When the gas-phase dissociative ionization e⁻ + WO(OMe) → WO⁺ + OCH3 + 2 e⁻ is calculated with CCSD(T)//ωB97X-D3(BJ) (remark: not checked against measurements), the thermochemical reaction threshold ΔE(0 K) is 12.29 eV.

We ran r2SCAN on manganese at the coincidence-lattice interface between Ru(0001) and the O-terminated (0001) face of α-quartz SiO₂ (solute coverage 1 atom per 0.82 nm², 13:4 coincidence cell, 13.9° rotation, SiO₂ strained -0.9% and -0.9%) (remark: this method missed its lab check; an idealized interface, with no sites tried inside the SiO2; the fracture surfaces are metastable; the bare oxygen-rich face may have a lower form) and found that its Rice-Wang strengthening energy per solute atom (positive = strengthening, negative = embrittling), solute remaining on the Ru surface is 0.92 eV and its change in work of separation per unit area (solute on the Ru fracture surface) is 0.18 J m-2.